Computed values

RuAl(110) with 1.0 Cl per nm² on its terrace, etch step *Ru + *Cl → RuCl(g) (the Ru is an adatom, and takes Cl from the terrace), surface unit cell of 1.00 nm² by r2SCAN+rVV10 (remark: r2SCAN+rVV10's magnetism here may be an artefact) -> Bader charge on the reacting Al atom in the transition state 2.14 e, Bader charge on the reacting Cl atom in the transition state -0.64 e